DFT results

Ti6Ga2Al (space group P63/mmc) | r2SCAN | largest atomic moment 1.27 μB | magnetisation 0.00 T | size of the spin polarisation at Fermi level 0.0 % | lead of parallel spins over the best other order -7 meV per magnetic atom
EuTa2O6 (space group No. 123) | r2SCAN | largest atomic moment 6.66 μB | magnetisation 0.00 T | size of the spin polarisation at Fermi level 0.0 % | lead of parallel spins over the best other order -5 meV per magnetic atom
CoRh (space group No. 221) | r2SCAN | largest atomic moment 2.32 μB | magnetisation 1.49 T | size of the spin polarisation at Fermi level 74 % | lead of parallel spins over the best other order 244 meV per magnetic atom
Na2CoSe2 (space group No. 72) | r2SCAN | largest atomic moment 2.23 μB | magnetisation 0.00 T | lead of parallel spins over the best other order -123.1 meV per magnetic atom